crystal	symmetry	system	theory	remark	result	expt.
zirconium molybdenum iridium silicide ZrMoIr2Si2	Pmn21	(100) surface, 3.8 Å thin film	r2SCAN meta-GGA	-	average distance from each atom to its closest neighbor 2.471 Å; film thickness measured between the outermost atomic centers 2.756 Å; shortest interatomic distance 2.392 Å	-
Ge2Si7C3	Cm	neutral vacancy on the silicon sublattice (site 7 of 7), supercell size: 36 atoms, reference: pure elements	r2SCAN meta-GGA	-	formation enthalpy 3.3 eV	-
In3Al2PAs4	R3m	-	SevenNet-0 (machine-learned potential)	-	volume per atom 26 Å³/atom	-
Janus PtSSe	-	-	DFT (PBE)	doubtful	electronic DOS in a window of about ±0.2 eV centered on the Fermi energy 0.160 states/eV per atom	-
BiS2	C2/m	-	SevenNet-0 (machine-learned potential)	-	E_form -0.3 eV/atom	-
quartz (SiO2)	P3121	fluorine at the oxygen position, 1 in every 18 substituted	DFT (PBE)	-	theoretical largest energy gap near the Fermi level 3.088 eV; theoretical E_gap (HOMO-LUMO) 0.000 eV	undoped SiO2 (quartz, P3121): band gap 9.0 eV (approximate)
ZrGeSi	Fdd2	(010) surface, 9.1 Å film	PET-OMat-S (machine-learned potential)	-	surface energy 1.4 J/m^2	-
tin germanide SnGe	F-43m	(110) surface, H-terminated 8.6 Å slab	DFT (PBE)	doubtful: it includes the strain energy of another functional's geometry	surface formation energy with respect to the bulk and H2 molecules 0.334 J/m^2	-
LuScSi2O7	C2	fluorine at the oxygen position (site 3 of 4), 1 in every 21 substituted	RPBE	-	total spin magnetic moment of the cell 1 μB; largest on-site spin moment 0.364 μB	-
Si4Ge3Sn	P3m1	Pb substituting for Sn, 1 in 4	r2SCAN meta-GGA	-	electronic DOS in a window of about ±0.4 eV centered on the Fermi energy 0.071 states/eV per atom	-
Li-Pd-Pt-Cd compound Li2Pd7Pt5Cd2	I-42m	-	r2SCAN meta-GGA	-	volume per atom 15 Å³/atom	-
La-Pt-Au compound La2PtAu	Amm2	(010) surface, 3.9 Å thin film	optB88-vdW	-	electronic DOS in a window of about ±0.2 eV centered on the Fermi energy 1.049 states/eV per atom	-
Sb2SSeTe	R3m	sheet, 2 layers	r²SCAN+D3(BJ)	doubtful	ionization energy 6.0 eV	-
hexagonal FeTe	P63/mmc	-	DFT (PBEsol)	-	magnetic moment per atom 0.7 μ_B/atom	-
Ta-V-Ru compound TaVRu2	P4/mmm	(110) surface, 8.3 Å thin film	DFT (PBEsol)	-	electronic DOS in a window of about ±0.2 eV centered on the Fermi energy 1.097 states/eV per atom	-
SnSSe	-	two-dimensional (2D) nanosheet	HSE06@PBE	doubtful	ionization energy 6.9 eV	-